Within r²SCAN+rVV10, TlCd4AsSe4 in Imm2 is found to have a crystal density of 6.02 g/cm3, an energy above the convex hull of competing phases of 55 meV per atom and an E$_{coh}$ of 2.69 eV/atom.